DFT results

At the HSE06 level, a titanium-site vacancy (V_Ti) in rutile titania (total spin moment of 2 μB in the 0 charge state and 1 μB in the -1 charge state) (remark: one charge is never the lowest (negative U); depends on the cell's size; such energies were too low in their lab check) shows a vertical emission energy for radiative electron capture at charge state 0 of 0.31 eV.